Simulation summary

Formula  Symmetry  Theory  Superconducting critical temperature T_c at μ* = 0.10 without 4f magnetic moments [K]  Superconducting critical temperature T_c at μ* = 0.16 without 4f magnetic moments [K]
CuNdSi  P6_3/mmc  r²SCAN  0.11  0.00
PtMgNd  P-62m  r²SCAN  4.7  2.6
DyAl2  Fd-3m  r²SCAN  2.3  0.66